Computed values

Calculations on Nb3ZrC4 in No. 166 with DFT-r2SCAN yield a mean atomic volume of 12 A^3/atom.

With r²SCAN+rVV10 with HSE06 band edges, we obtain for Sb on Ge's site in Ba2GeS4 in Pnma (remark: The perfect crystal gains by a distortion that a defect or a carrier set off in another calculation, so it is probably unstable at 0 K, and these numbers are for the undistorted form) a transition level (1+/1−) above Ev of 1.59 eV and a transition level (1+/1−) below Ec of 1.78 eV.

Calculations on the (001) PbTlI3 surface in No. 63 (top layer a half-occupied layer of TlI, then I, from the bulk band edges) with DFT-HSE06 yield an ionisation energy of 6.3 eV.

Calculations on the (100) Co2Sc3Si4 surface in No. 12 (top layer a half-occupied layer of Sc, then Si) with DFT-r2SCAN yield a WF of 3.5 eV.

With r²SCAN+U, we obtain for a random alloy of La0.625Y0.375VO3 in No. 14 a ΔH_mix of 17.5 meV/atom, a solid-solution interaction parameter W of 0.374 eV per shared site, a net spin magnetic moment per atom of 0.00 μ_B/atom, a ρ_calc of 6.13 g/cm³ and a deviation from Vegard's law, (V − V_Vegard)/V_Vegard of 0.4 %.

With DFT-r2SCAN, we obtain for the (110) chalcopyrite Ga2AsP surface (top layer Ga2AsP, then Ga2AsP) an outward relaxation of surface Ga atoms relative to the slab center of -0.43 Å, an outward relaxation of surface P atoms relative to the slab center of 0.18 Å and an outward relaxation of surface As atoms relative to the slab center of 0.25 Å.

With r²SCAN+rVV10 with HSE06 band edges, we obtain for an oxygen atom occupying a tellurium lattice site in Ba2Ge2Te5 in No. 33 (site 4a at 0.06 0.68 0.95, in the growth that favours it most) a defect formation energy E^f for a mid-gap Fermi level of 1.13 eV.

Calculations on the (102) Ga6NiCa surface in No. 123 (top layer Ga, then 2 Ga) with DFT-r2SCAN yield a directionally averaged tensile surface stress of 1.1 N/m.